Calculated properties

* Ba1 O3 Ti1 in P4mm, tetragonal perovskite structure, in shear on (010) along [100], other stresses relaxed: HSE06 on r2SCAN geometries (remark: in r2SCAN the structure is unstable, or nearly so, even before it's strained; on a coarse k-mesh that may miss the band edges) band gap (at r2SCAN's highest stress) 2.30 eV
* Si in Fd-3m, cleavage through a sheet of As on Si sites in the (111) plane, 1.95 As per nm² or 1 per 4 primitive cells of the plane, neutral cell, cut between atomic planes 2.36 Å apart: r²SCAN (remark: on a k-mesh that may miss the band edges) computed band gap (at a rigid opening of 2.2 Å) 0.36 eV
* BN in P63/mmc, cleavage on the (10-10) plane, layered hexagonal structure, cut between atomic planes 1.44 Å apart, with B and N outermost on both sides: r2SCAN+rVV10 (remark: on a k-mesh that may miss the band edges) computed band gap (at a rigid opening of 0.15 Å) 4.55 eV, computed band gap (at a rigid opening of 0.3 Å) 4.05 eV, computed band gap (at a rigid opening of 0.45 Å) 3.60 eV, computed band gap (at a rigid opening of 0.6 Å) 3.27 eV, computed band gap (at a rigid opening of 0.8 Å) 2.91 eV, computed band gap (at a rigid opening of 1.05 Å) 2.15 eV
* AlN in P63mc, wurtzite structure, in tension along [10-11], other stresses relaxed: HSE06 on r2SCAN geometries (remark: on a coarse k-mesh that may miss the band edges) band gap (at r2SCAN's highest stress) 3.56 eV
* Σ7 (321)[-111] symmetric tilt grain boundary in diamond-cubic Ge: HSE (remark: from thin grains and few k-points, so it can be tenths of an eV off) computed band gap 0.71 eV, highest occupied level relative to the bulk valence band maximum -0.07 eV, lowest empty level relative to the bulk conduction band minimum -0.08 eV
* As1 Ga1 in F$\bar{4}$3m, ordered alloy formed by replacing 1 out of every 8 Ga atoms with Si, neutral Ga$_{7}$SiAs$_{8}$ supercell, space group F$\bar{4}$3m, uniaxial tension along [111], all other stress components relaxed: r²SCAN (remark: on a k-mesh that may miss the band edges) computed band gap (from the highest filled to the lowest empty level, so zero if the guest adds carriers, at 12.5% tensile strain) 0.00 eV, computed band gap (from the highest filled to the lowest empty level, so zero if the guest adds carriers, at 15% tensile strain) 0.00 eV, computed band gap (from the highest filled to the lowest empty level, so zero if the guest adds carriers, at 17.5% tensile strain) 0.00 eV, computed band gap (from the highest filled to the lowest empty level, so zero if the guest adds carriers, at 18.8% tensile strain) 0.00 eV, computed band gap (from the highest filled to the lowest empty level, so zero if the guest adds carriers, at 20% tensile strain) 0.00 eV
* Ga2 O3 in C2/m, β-Ga2O3 type, a > c > b, monoclinic angle 104°, pure shear stress on the (001) plane in the [010] direction: r²SCAN (remark: on a k-mesh that may miss the band edges) computed band gap (at 0% shear strain) 2.96 eV, computed band gap (at 1.4% shear strain) 2.96 eV, computed band gap (at 3.5% shear strain) 2.95 eV, computed band gap (at 7% shear strain) 2.92 eV, computed band gap (at 8.8% shear strain) 2.91 eV, computed band gap (at 9.4% shear strain) 2.90 eV
* N4 Si3 in P6$_{3}$/m, β-Si$_{3}$N$_{4}$-type phase, (10$\bar{1}$0)[$\bar{1}$2$\bar{1}$0] slip system, shear with all other strains free to relax: HSE06 on r2SCAN geometries (remark: on a coarse k-mesh that may miss the band edges) band gap (at r2SCAN's highest stress) 3.49 eV
* Σ11 (332)[1-10] symmetric tilt grain boundary in diamond-cubic C: HSE (remark: from thin grains and few k-points, so it can be tenths of an eV off) computed band gap 5.40 eV, highest occupied level relative to the bulk valence band maximum -0.23 eV, lowest empty level relative to the bulk conduction band minimum -0.19 eV
* Σ29 (423)[11-2] symmetric tilt grain boundary in rock-salt MgO: HSE (remark: from thin grains and few k-points, so it can be tenths of an eV off) computed band gap 4.93 eV, highest occupied level relative to the bulk valence band maximum 0.28 eV, lowest empty level relative to the bulk conduction band minimum -1.33 eV
* Hf1 O2 in P2$_{1}$/c, baddeleyite, a < b < c, β = 100°, uniaxial tensile stress along [101]: HSE06 on r2SCAN geometries (remark: on a coarse k-mesh that may miss the band edges) band gap (at r2SCAN's highest stress) 6.21 eV
* F2 Mg1 in P4$_{2}$/mnm, cleavage along the (001) plane, rutile structure, cleaved between atomic layers 1.52 Å apart, both surfaces terminated by Mg and F: r²SCAN (remark: on a k-mesh that may miss the band edges) computed band gap (at a rigid opening of 1.05 Å) 6.66 eV, computed band gap (at a rigid opening of 1.4 Å) 6.18 eV, computed band gap (at a rigid opening of 1.9 Å) 5.74 eV, computed band gap (at a rigid opening of 2.6 Å) 5.46 eV, computed band gap (at a rigid opening of 3.6 Å) 5.44 eV
* La2 O3 in P$\bar{3}$m1, A-type structure, in shear on (0001) along [-12-10], other stresses relaxed: HSE06 on r2SCAN geometries (remark: the structure may change to another form before the highest stress; the indices depend on the axes' setting, which may be turned 180° about c from the usual one; on a coarse k-mesh that may miss the band edges) band gap (at r2SCAN's highest stress) 4.37 eV
* Ga1 N1 in P6$_{3}$mc, wurtzite phase, sheared on the (0001) plane in the [1$\bar{1}$00] direction at a fixed pressure of −2 GPa, remaining stresses relaxed, stress and strain measured from the hydrostatically loaded crystal: r²SCAN (remark: on a k-mesh that may miss the band edges) computed band gap (at 35% shear strain) 1.03 eV, computed band gap (at 35.9% shear strain) 1.03 eV
* O2 Si1 in P3$_{1}$21, α-quartz-type, [2$\bar{1}$$\bar{1}$0] compressive loading, uniaxial stress conditions: HSE06 on r2SCAN geometries (remark: on a coarse k-mesh that may miss the band edges) band gap (at r2SCAN's highest stress) 7.84 eV
* Al2 O3 in R$\bar{3}$c, cleavage fracture along a (01$\bar{1}$2) sheet of H_i defects, structure type: corundum, Γ_H = 8.2 nm⁻² (2 per primitive planar cell), cell charge q = 0, atomic layer spacing at the cut 1.35 Å, O/O termination: r²SCAN (remark: on a k-mesh that may miss the band edges) computed band gap (at a rigid opening of 0.25 Å) 6.16 eV, computed band gap (at a rigid opening of 0.39 Å) 5.89 eV, computed band gap (at a rigid opening of 0.45 Å) 5.77 eV, computed band gap (at a rigid opening of 0.65 Å) 5.32 eV, computed band gap (at a rigid opening of 0.9 Å) 4.77 eV, computed band gap (at a rigid opening of 1.4 Å) 3.98 eV